Computed values

According to HSE06, VO (R-3m, no. 166) has a calculated Eg of 2.71 eV.
At the r²SCAN level, TaWMn4Al4Si8 (Cmmm, no. 65) shows an atomic volume of 12.7 A^3/atom.
According to r2SCAN+rVV10, CuMgNiCoSe4 (R3m, no. 160) has a density of 6.13 g cm⁻³, a ΔE vs. competing phases of 107 meV atom⁻¹, a crystal binding energy relative to isolated atoms of 3.85 eV per atom and a DOS at the Fermi level of 0.42 per eV per atom.
According to r²SCAN, the (112) surface of MnFeSi (Pnma) has a vacuum work function of 4.50 eV.
According to r2SCAN+rVV10, Cu2SnO5 (P2_1/c, no. 14) (remark: the magnetic order is undecided) has a magnetic moment of 0.04 μ_B/atom.
According to r²SCAN, the (211) surface of ZnZrN2 (I4_1/amd, no. 141) has a γ_surf of 1.34 J m⁻².
According to r²SCAN, CsBI4 (Pnma) has a heat of formation of -0.68 eV per atom.
At the r2SCAN+U level, FeZrO4 (I4/mcm, no. 140) shows a maximum local magnetic moment of 3.29 Bohr magnetons, a magnetization of 0.00 T and an energetic preference for ferromagnetism over the lowest-lying alternative ordering of -92 meV per magnetic atom.